First-principles data

1. Zn2Sn2SbP3 (C2, monoclinic): G0W0@r²SCAN (with r²SCAN's spin-orbit coupling added) smallest direct bandgap in single-shot GW (G₀W₀) with spin–orbit effects 1.02 eV, calculated energy of the minimum direct gap above Eg in G₀W₀ with SO coupling 0.00 eV